Compound  System  Method  Remark  Harmonic frequency ω [cm⁻¹]
α-cristobalite SiO2(101) with 4.9 single silanols per nm²  band of the O-H stretch of OH bonded to Hf (the 3rd highest in wavenumber of 3 such; one mode per cell) at the reacting site after the step O-Hf(NEtMe)(OH)2* + H2O → O-Hf(OH)3* + HNEtMe (earlier: Hf(NEtMe)4 binds at O-H and loses NEtMe as HNEtMe, then H2O replaces the grafted group's NEtMe with OH, releasing HNEtMe (twice)), 1.6 nm² cell  DFT (PBEsol)  such values missed their lab check in r2SCAN+rVV10; the product may have lower forms  3707